Computed values

Compound & Symmetry & Case & Method & Remark & Result \\
\hline
MoRu2Cu & P4/mmm, tetragonal & - & PET-OMat-S (machine-learned potential) & without LO-TO splitting & highest Γ-point phonon frequency 217 cm-1 \\
TiMnRhSn & F-43m, cubic & - & MACE-MPA-0 (machine-learned potential) & - & volume per atom 15.5 Å³/atom \\
inverse perovskite Ti3InC & - & - & PET-OMAD-S (machine-learned potential) & - & bulk elastic modulus 147 GPa \\
NaBrF2 & P63/mmc, hexagonal & pressurized to 12 GPa & DFT-HSE06 & - & volume per atom 14.5 Å³/atom \\